Calculations on Ti₂MoSn in #63 with r2SCAN yield a ΔHf of -0.4 eV atom⁻¹.

Calculations on GeW₂S₆ in #164 with r2SCAN+rVV10 yield a ΔHf of -0.7 eV atom⁻¹.

With r2SCAN, we obtain for alpha-mercuric chromate a ΔHf of -1.3 eV atom⁻¹.

With r2SCAN, we obtain for V₄Rh in #63 (nonmagnetic calculation) a ΔHf of -0.3 eV atom⁻¹.

With r2SCAN+rVV10, we obtain for Sn5Te4 in C2 a ΔHf of -0.2 eV atom⁻¹.

Calculations on GdIrO3 in P21/c with r2SCAN yield a ΔHf of -2.2 eV atom⁻¹.

Calculations on CuTiS2 in R3m with r2SCAN+rVV10 yield a ΔHf of -1.1 eV atom⁻¹.

With r2SCAN+rVV10, we obtain for Zn₃AlAs₃ in #12 a ΔHf of -0.3 eV atom⁻¹.

Calculations on IrPtSnSiSb in #4 with r2SCAN+rVV10 yield a ΔHf of -0.5 eV atom⁻¹.

With r2SCAN+rVV10, we obtain for TaAs in P-6m2 a ΔHf of -0.7 eV atom⁻¹.

With r2SCAN, we obtain for Ba₂Ag₂WTe₅ in #1 a ΔHf of -0.9 eV atom⁻¹.

With r2SCAN, we obtain for Fe₃Al₃Ge₄ in #229 a ΔHf of 0.1 eV atom⁻¹.

With r2SCAN, we obtain for V₄TcO₈ in #160 a ΔHf of -2.3 eV atom⁻¹.

With r2SCAN, we obtain for SrNi₅ in #63 a ΔHf of 0.0 eV atom⁻¹.

With r2SCAN+U, we obtain for Co3Fe8O14(OH)2 in Cm a ΔHf of -1.5 eV atom⁻¹.

With r2SCAN, we obtain for Zn₄MoN₄ in #1 a ΔHf of -0.3 eV atom⁻¹.